Relaxed structures from a DFT study of As on Al's site at the As core of the 30° Shockley partial in AlAs (F-43m)

They can include metastable forms and reference structures, such as a clean host or a free molecule. Learned potentials proposed many of the starting structures, and made any amorphous part.

The defect in the dipole's cell (Al287As289, charge -1, net moment 1 μB), relaxed in r2SCAN:
576
Lattice="21.4726 -19.6914 0.9582 20.3661 19.6914 -0.876 0 0 16.0645" pbc="T T T"
As 12.508 9.389 -0.391
Al 14.841 10.213 -0.266
Al 28.773 10.25 -0.293
As 17.214 6.13 -0.222
As 24.19 6.136 -0.172
Al 19.537 6.946 -0.18
Al 26.497 6.96 -0.218
As 19.513 9.405 -0.188
As 26.469 9.41 -0.219
Al 21.834 10.225 -0.174
As 14.868 12.683 -0.237
Al 17.202 13.501 -0.154
Al 24.153 13.508 -0.152
Al 24.256 3.682 -0.117
As 21.835 12.682 -0.133
As 17.256 15.964 -0.064
As 24.172 15.962 -0.062
Al 19.59 16.801 -0.029
Al 12.982 -2.914 0.226
Al 26.902 -2.871 0.223
As 31.69 -3.61 0.376
Al 10.748 -6.296 0.491
Al 31.668 -6.102 0.47
As 10.764 -3.896 0.535
As 8.403 -7.007 0.624
Al 6.114 -2.879 0.773
Al 34.044 -2.825 0.822
As 6.11 -0.424 1.027
Al 3.882 0.433 1.027
As 41.208 -0.424 1.074
Al 38.926 0.415 1.124
As 34.198 -0.375 1.21
As 4.218 2.883 1.226
Al 6.6 3.643 1.306
As 6.653 6.118 1.379
Al 34.54 3.762 1.486
As 34.586 6.206 1.528
Al 9.007 6.889 1.52
As 11.419 2.779 1.632
As 32.234 3.024 1.643
Al 11.343 10.242 1.593
As 13.699 6.113 1.686
Al 29.954 7.014 1.671
As 29.944 9.452 1.692
Al 13.742 3.645 1.752
Al 27.717 3.691 1.843
As 20.71 6.131 1.836
As 27.664 6.146 1.781
Al 16.028 6.938 1.772
Al 23.024 6.95 1.836
As 16.017 9.403 1.754
As 22.994 9.404 1.83
Al 18.345 10.221 1.817
Al 25.308 10.224 1.798
As 25.299 12.673 1.838
As 30.083 -0.433 1.936
Al 11.716 0.343 1.949
As 18.464 2.858 1.867
As 25.421 2.858 1.896
Al 20.776 3.674 1.891
As 18.358 12.683 1.856
Al 20.682 13.506 1.883
As 9.511 -0.676 2.018
As 16.31 -0.423 1.991
As 23.261 -0.424 2.034
Al 18.606 0.402 1.997
Al 25.56 0.403 2.012
As 20.719 15.965 1.971
Al 23.04 16.805 1.962
As 18.737 -16.815 2.209
Al 21.058 -15.984 2.176
As 21.136 -13.523 2.248
Al 21.142 -6.15 2.242
As 14.15 -3.708 2.245
As 21.085 -3.693 2.167
Al 16.44 -2.875 2.168
Al 23.398 -2.879 2.174
Al 16.53 -12.682 2.313
Al 23.464 -12.707 2.258
As 16.533 -10.23 2.337
As 23.489 -10.245 2.278
Al 18.848 -9.418 2.284
Al 25.82 -9.44 2.324
As 18.827 -6.963 2.262
As 25.812 -6.977 2.289
Al 14.189 -6.162 2.326
As 28.097 -3.698 2.267
Al 30.416 -2.842 2.31
Al 32.21 0.672 2.303
As 30.498 -10.309 2.448
Al 28.14 -6.161 2.359
Al 11.909 -9.472 2.467
As 11.907 -7.045 2.49
As 32.837 -6.962 2.507
Al 9.58 -3.064 2.519
Al 7.244 -6.199 2.653
Al 35.179 -6.171 2.72
As 7.244 -3.762 2.735
As 35.233 -3.704 2.81
Al 37.588 -2.891 2.914
As 2.74 -0.423 3.004
Al 7.469 0.335 2.995
Al 0.48 0.423 3.042
As 37.8 -0.434 3.125
Al 35.509 0.377 3.208
As 7.806 2.791 3.308
As 35.657 2.857 3.448
Al 10.183 3.561 3.591
As 10.178 6.057 3.563
Al 33.433 7.021 3.558
As 12.512 9.405 3.626
Al 31.141 3.837 3.687
As 31.106 6.266 3.677
Al 12.504 6.922 3.671
Al 28.782 10.251 3.719
As 14.957 2.851 3.792
As 28.892 2.863 3.835
As 17.216 6.134 3.794
As 24.194 6.135 3.842
Al 19.538 6.949 3.836
Al 26.503 6.965 3.794
As 19.516 9.408 3.826
As 26.474 9.416 3.795
Al 14.845 10.223 3.752
Al 21.837 10.229 3.841
As 14.868 12.693 3.782
As 21.951 2.856 3.911
Al 17.274 3.674 3.854
Al 24.255 3.679 3.896
As 21.842 12.687 3.88
Al 17.203 13.506 3.868
Al 24.161 13.514 3.859
As 24.193 15.969 3.938
As 12.871 -0.444 4.008
As 19.779 -0.416 4.025
As 26.702 -0.425 4.047
Al 15.143 0.394 3.986
Al 22.083 0.401 4.024
Al 28.996 0.387 3.982
As 17.255 15.968 3.965
Al 19.59 16.803 3.998
As 22.198 -16.808 4.177
Al 17.594 -15.989 4.235
Al 24.54 -15.982 4.193
As 17.601 -3.688 4.19
As 24.581 -3.701 4.203
Al 12.976 -2.894 4.248
Al 19.906 -2.871 4.16
Al 26.898 -2.875 4.242
As 17.668 -13.527 4.304
As 24.621 -13.52 4.267
Al 19.986 -12.704 4.266
Al 26.967 -12.73 4.334
As 26.997 -10.257 4.342
As 20.004 -10.244 4.289
Al 22.325 -9.429 4.284
As 15.349 -6.959 4.337
As 22.312 -6.97 4.257
Al 24.634 -6.159 4.282
Al 17.658 -6.142 4.267
Al 15.373 -9.41 4.354
Al 29.335 -9.449 4.434
As 29.346 -6.964 4.387
As 31.703 -3.598 4.381
As 13.065 -10.231 4.473
Al 10.737 -6.221 4.497
Al 31.672 -6.095 4.48
As 10.727 -3.798 4.522
As 8.411 -7.001 4.636
Al 6.143 -2.875 4.776
Al 34.079 -2.86 4.822
Al 32.279 0.672 4.899
As 6.201 -0.418 4.955
Al 3.945 0.424 4.989
As 41.199 -0.424 5.133
As 34.41 -0.447 5.249
Al 38.913 0.412 5.177
As 4.237 2.879 5.228
Al 6.619 3.638 5.305
As 6.66 6.118 5.385
Al 34.567 3.77 5.477
As 34.596 6.213 5.54
Al 9.004 6.914 5.541
As 11.432 2.802 5.647
Al 11.345 10.252 5.61
As 32.283 3.001 5.665
As 13.706 6.128 5.702
Al 29.954 7.033 5.704
As 29.942 9.473 5.722
As 9.449 -0.564 5.805
Al 13.745 3.659 5.767
Al 27.718 3.698 5.825
As 27.666 6.156 5.796
Al 16.034 6.946 5.788
Al 23.028 6.956 5.848
As 16.025 9.41 5.77
As 23 9.412 5.844
Al 18.353 10.226 5.832
Al 25.314 10.236 5.812
As 18.464 2.862 5.882
As 25.423 2.862 5.909
Al 20.777 3.678 5.906
As 20.713 6.136 5.851
As 18.372 12.687 5.87
As 25.31 12.687 5.851
Al 20.698 13.513 5.898
As 16.305 -0.413 6.026
As 23.256 -0.423 6.048
As 30.285 -0.365 5.984
Al 11.635 0.347 5.988
Al 18.603 0.406 6.017
Al 25.551 0.405 6.036
As 20.751 15.972 5.984
Al 23.079 16.811 5.973
As 18.735 -16.816 6.228
Al 21.059 -15.984 6.196
As 21.083 -3.692 6.18
Al 16.425 -2.868 6.189
Al 23.396 -2.878 6.189
As 21.139 -13.523 6.267
Al 16.537 -12.675 6.325
Al 23.467 -12.704 6.277
As 23.495 -10.241 6.295
Al 18.85 -9.415 6.3
Al 25.826 -9.432 6.337
As 18.827 -6.96 6.275
As 25.824 -6.966 6.303
Al 14.178 -6.143 6.349
Al 21.141 -6.148 6.256
As 14.13 -3.693 6.275
As 28.126 -3.677 6.277
Al 30.448 -2.803 6.315
As 16.536 -10.225 6.351
Al 28.154 -6.147 6.37
As 30.496 -10.291 6.467
Al 11.893 -9.412 6.492
As 11.875 -6.968 6.521
As 32.836 -6.954 6.523
Al 9.548 -2.857 6.495
Al 7.255 -6.174 6.661
Al 35.179 -6.171 6.746
As 7.266 -3.74 6.742
As 35.227 -3.705 6.847
Al 37.58 -2.885 6.941
Al 7.549 0.371 6.932
As 2.846 -0.417 7.012
Al 0.562 0.418 7.055
As 37.761 -0.424 7.183
Al 35.481 0.449 7.268
As 7.805 2.826 7.324
As 35.665 2.901 7.469
Al 10.181 3.588 7.585
As 10.18 6.079 7.58
Al 33.432 7.023 7.563
As 12.516 9.413 7.642
Al 31.122 3.77 7.67
As 31.12 6.217 7.687
Al 12.509 6.932 7.686
Al 28.781 10.285 7.737
As 14.96 2.86 7.807
As 28.861 2.892 7.847
As 17.22 6.139 7.811
Al 26.503 6.975 7.808
As 19.522 9.414 7.844
As 26.478 9.429 7.812
Al 14.851 10.222 7.768
As 14.879 12.689 7.797
Al 29.053 0.449 7.94
As 21.957 2.862 7.924
Al 17.279 3.678 7.871
Al 24.26 3.689 7.908
As 24.196 6.145 7.858
Al 19.542 6.955 7.852
Al 21.844 10.237 7.857
As 21.855 12.696 7.898
Al 17.213 13.504 7.88
Al 24.176 13.526 7.877
As 12.822 -0.425 8.029
As 19.799 -0.417 8.027
As 26.758 -0.414 8.046
Al 15.114 0.405 8.015
Al 22.092 0.406 8.035
As 17.275 15.966 7.972
As 24.221 15.982 7.962
Al 19.612 16.802 8.007
As 22.219 -16.81 8.188
Al 24.56 -15.99 8.2
As 17.601 -3.69 8.201
As 24.591 -3.691 8.215
Al 19.906 -2.872 8.173
Al 26.913 -2.87 8.248
Al 17.613 -15.978 8.255
As 17.675 -13.518 8.32
As 24.629 -13.526 8.281
Al 19.993 -12.699 8.283
Al 26.971 -12.726 8.339
As 20.01 -10.239 8.303
Al 22.331 -9.424 8.3
As 15.347 -6.961 8.349
As 22.317 -6.964 8.271
Al 24.641 -6.153 8.296
Al 17.656 -6.144 8.28
Al 12.947 -2.868 8.277
As 26.998 -10.254 8.354
Al 15.371 -9.411 8.367
As 29.343 -6.96 8.406
As 31.687 -3.605 8.402
As 13.056 -10.22 8.48
Al 29.334 -9.443 8.454
Al 10.702 -6.1 8.53
Al 31.67 -6.1 8.5
As 10.649 -3.645 8.555
As 8.407 -6.966 8.656
Al 6.181 -2.874 8.79
Al 34.044 -2.858 8.847
As 6.361 -0.417 8.952
Al 4.065 0.414 9.012
As 41.252 -0.426 9.131
As 34.25 -0.398 9.237
Al 38.969 0.415 9.173
As 4.251 2.878 9.244
Al 6.612 3.675 9.309
As 6.659 6.144 9.399
Al 34.575 3.774 9.507
As 34.593 6.214 9.55
As 11.421 2.811 9.646
Al 9.008 6.918 9.562
Al 11.348 10.249 9.629
As 32.256 3.048 9.7
As 13.707 6.128 9.719
Al 29.954 7.038 9.697
As 29.943 9.479 9.724
Al 13.746 3.659 9.779
As 27.666 6.163 9.811
Al 16.036 6.947 9.805
As 16.025 9.412 9.788
Al 18.354 10.229 9.849
Al 25.32 10.248 9.829
As 18.475 2.866 9.895
As 25.42 2.865 9.923
Al 20.784 3.685 9.919
Al 27.71 3.707 9.86
As 20.717 6.142 9.867
Al 23.031 6.964 9.865
As 23.005 9.42 9.861
As 18.372 12.691 9.889
As 25.321 12.701 9.874
Al 20.7 13.515 9.914
As 16.356 -0.417 10.005
As 30.12 -0.423 10.028
Al 11.64 0.37 10.027
Al 18.639 0.41 10.014
Al 25.564 0.409 10.032
As 20.754 15.975 10.003
Al 23.085 16.815 9.991
As 23.267 -0.42 10.054
Al 32.26 0.678 10.148
As 18.757 -16.814 10.242
Al 21.079 -15.986 10.209
As 21.089 -3.69 10.191
Al 16.428 -2.869 10.199
Al 23.402 -2.875 10.201
As 21.146 -13.524 10.282
Al 16.539 -12.677 10.34
Al 23.473 -12.707 10.291
As 23.495 -10.244 10.311
Al 18.852 -9.415 10.313
As 18.83 -6.961 10.286
As 25.818 -6.971 10.32
Al 21.145 -6.147 10.27
As 14.129 -3.696 10.28
As 28.106 -3.69 10.299
As 16.538 -10.227 10.362
Al 25.825 -9.437 10.353
Al 28.146 -6.157 10.391
Al 14.178 -6.143 10.36
Al 30.434 -2.859 10.354
As 30.499 -10.287 10.487
Al 11.887 -9.388 10.493
As 32.841 -6.956 10.539
As 11.862 -6.934 10.522
Al 7.266 -6.153 10.691
Al 9.588 -2.832 10.677
Al 35.185 -6.175 10.754
As 7.289 -3.711 10.78
As 35.239 -3.708 10.841
Al 37.598 -2.898 10.945
As 2.88 -0.412 11.013
Al 7.511 0.409 11.009
Al 0.581 0.415 11.067
As 9.713 -0.472 11.18
As 37.809 -0.439 11.156
Al 35.537 0.402 11.225
As 7.767 2.86 11.336
As 35.678 2.869 11.474
Al 10.155 3.562 11.584
As 10.179 6.06 11.602
Al 33.435 7.027 11.57
Al 31.106 3.856 11.713
As 31.104 6.278 11.702
Al 12.506 6.919 11.704
As 12.514 9.404 11.66
As 14.984 2.861 11.813
As 17.224 6.144 11.827
Al 26.502 6.979 11.824
As 26.478 9.431 11.828
Al 14.846 10.222 11.786
Al 28.786 10.274 11.753
As 14.871 12.693 11.817
As 13.042 -0.436 11.937
As 21.953 2.861 11.94
As 28.867 2.882 11.866
Al 17.296 3.688 11.885
Al 24.253 3.688 11.924
As 24.196 6.144 11.872
Al 19.546 6.957 11.869
As 19.522 9.414 11.86
Al 21.843 10.235 11.873
As 21.85 12.693 11.915
Al 17.207 13.505 11.898
Al 24.17 13.521 11.896
As 19.799 -0.415 12.046
Al 15.271 0.421 12.022
Al 22.094 0.405 12.047
Al 28.96 0.417 12.025
As 17.262 15.968 11.996
As 24.206 15.978 11.985
Al 19.601 16.803 12.022
As 26.686 -0.426 12.077
As 22.224 -16.812 12.208
Al 24.564 -15.994 12.218
As 17.61 -3.692 12.208
As 24.582 -3.699 12.233
Al 19.913 -2.87 12.185
Al 17.621 -15.983 12.265
As 17.674 -13.523 12.334
As 24.631 -13.529 12.297
Al 19.993 -12.702 12.296
As 20.007 -10.242 12.318
Al 22.329 -9.427 12.315
As 22.313 -6.967 12.287
Al 24.636 -6.159 12.314
Al 17.662 -6.146 12.291
Al 12.986 -2.876 12.305
Al 26.9 -2.878 12.275
Al 26.969 -12.723 12.361
As 26.997 -10.252 12.374
Al 15.376 -9.413 12.378
As 15.354 -6.965 12.355
As 29.343 -6.962 12.424
As 31.698 -3.616 12.423
As 13.064 -10.225 12.468
Al 29.334 -9.446 12.474
Al 31.673 -6.112 12.518
Al 10.73 -6.141 12.583
As 8.418 -6.974 12.678
As 10.699 -3.695 12.672
Al 6.16 -2.873 12.815
Al 34.067 -2.882 12.845
As 6.314 -0.416 13.006
As 41.22 -0.422 13.131
Al 4.03 0.414 13.056
Al 32.225 0.679 13.112
As 34.362 -0.438 13.222
Al 38.927 0.414 13.198
As 4.238 2.877 13.271
Al 6.596 3.675 13.342
As 6.654 6.142 13.423
Al 34.58 3.769 13.5
As 34.591 6.21 13.557
Al 9.006 6.905 13.582
Al 11.345 10.244 13.646
As 11.423 2.746 13.652
As 32.27 3.027 13.679
As 13.69 6.088 13.733
Al 29.946 7.033 13.734
As 29.942 9.468 13.747
As 11.464 0.196 13.827
Al 13.766 3.609 13.796
As 27.657 6.16 13.826
Al 16.022 6.928 13.82
As 16.016 9.395 13.803
Al 25.31 10.23 13.848
As 18.475 2.863 13.915
As 25.408 2.863 13.938
Al 20.784 3.681 13.94
Al 27.697 3.707 13.866
As 20.714 6.137 13.884
Al 23.028 6.955 13.882
As 22.996 9.409 13.878
Al 18.345 10.217 13.865
As 18.364 12.679 13.903
As 25.301 12.678 13.892
Al 20.689 13.507 13.93
As 30.226 -0.387 14.016
As 20.736 15.967 14.017
Al 23.06 16.808 14.009
As 16.38 -0.425 14.056
As 23.239 -0.426 14.079
Al 18.656 0.409 14.052
Al 25.526 0.407 14.067
Al 21.07 -15.987 14.225
As 21.083 -3.694 14.209
Al 16.457 -2.881 14.216
Al 23.395 -2.88 14.22
As 18.745 -16.815 14.262
As 21.141 -13.525 14.298
Al 23.47 -12.707 14.305
As 23.494 -10.243 14.326
Al 18.85 -9.417 14.329
As 18.827 -6.963 14.303
As 25.821 -6.969 14.338
Al 21.141 -6.15 14.286
As 14.167 -3.716 14.295
As 28.118 -3.678 14.315
Al 16.537 -12.68 14.354
As 16.535 -10.229 14.377
Al 25.825 -9.436 14.373
Al 14.199 -6.166 14.377
Al 28.15 -6.15 14.409
Al 30.447 -2.834 14.364
As 30.498 -10.298 14.504
Al 11.907 -9.459 14.502
As 11.909 -7.03 14.52
As 32.837 -6.961 14.56
Al 7.245 -6.191 14.705
Al 35.176 -6.166 14.776
As 7.231 -3.755 14.804
Al 9.527 -2.927 14.769
As 35.218 -3.693 14.878
Al 37.573 -2.884 14.965
As 2.817 -0.418 15.024
Al 0.539 0.418 15.069
Al 7.325 0.363 15.14
As 37.722 -0.418 15.182
Al 35.43 0.453 15.311
As 7.747 2.814 15.356
As 35.649 2.904 15.503
As 9.494 -0.585 15.589
Al 10.152 3.49 15.632
As 10.176 6.009 15.603
Al 33.435 6.996 15.595
Al 31.102 3.771 15.721
As 31.113 6.213 15.708
Al 12.495 6.901 15.717
As 14.963 2.841 15.845
As 28.843 2.888 15.872
Al 17.281 3.671 15.903
As 12.867 -0.448 15.983
Al 15.156 0.387 16.005
Al 29.003 0.444 15.988
As 21.953 2.857 15.961
As 19.798 -0.42 16.083
As 26.717 -0.418 16.068
Al 22.09 0.402 16.081
As 22.211 -16.811 16.225
Al 24.549 -15.987 16.238
As 17.615 -3.697 16.237
As 24.583 -3.696 16.248
Al 19.916 -2.875 16.208
Al 17.603 -15.98 16.285
As 24.624 -13.524 16.314
Al 19.987 -12.701 16.313
As 20.004 -10.241 16.335
Al 22.326 -9.427 16.331
As 22.311 -6.967 16.303
Al 17.664 -6.151 16.314
Al 24.635 -6.157 16.33
As 17.667 -13.519 16.352
Al 26.967 -12.73 16.385
As 26.995 -10.258 16.394
Al 15.374 -9.425 16.399
As 15.358 -6.975 16.381
As 29.341 -6.966 16.44
As 13.067 -10.256 16.498
Al 29.332 -9.449 16.489
